First-principles data

PET-OMat-S (machine-learned potential) run on orthorhombic ZnSiN2 (space group Pna21) finished: formation energy from the elements = -0.84 eV/atom
PBE run on HfTi2SiO8 (space group Pmmm), at 5 GPa finished: CBM effective mass = 0.90 m0
PET-OMat-S (machine-learned potential) run on rock-salt lanthanum monoselenide, at 3 GPa (remark: without LO-TO splitting) finished: highest optical phonon frequency at Γ = 190 1/cm
HSE06@PBE run on chalcopyrite cadmium germanium diphosphide, +0.75% uniaxial strain along [100] finished: calculated band-gap energy = 1.53 eV; vs experiment: CdGeP2 (chalcopyrite, I-42d): band gap = 1.72 eV (300 K, direct, undoped)
MACE-MPA-0+D3(BJ) (machine-learned potential) run on HfPtSe4 (space group P2/m), +0.5% uniaxial strain along [001] finished: volume = 22.8 A^3/atom
PBE run on ordered Ga0.5Al0.5Sb (space group Cm), +2% biaxial strain in the (001) plane finished: density of states within about 0.2 eV of the Fermi energy = 0.405 states/eV per atom, E(ε) − E(0) = 4.865 meV per atom, ⟨σ∥⟩ (tension positive) = 1.502 GPa
SevenNet-l3i5 (machine-learned potential) run on KCu3O2 (space group R-3m) finished: arithmetic mean of the Voigt and Reuss shear moduli = 5.19 GPa, Hill-averaged Young's modulus = 15.03 GPa, C11 = 72.75 GPa, C12 = 65.83 GPa, C13 = 34.32 GPa, C33 = 53.54 GPa
PBEsol run on Sr2HfZrO6 (space group P4/mcc) finished: theoretical density = 6.605 g/cm3, average nearest-neighbor distance = 2.176 angstrom, unit cell dimension a = 5.726 angstrom, cell parameter along the c axis = 8.297 angstrom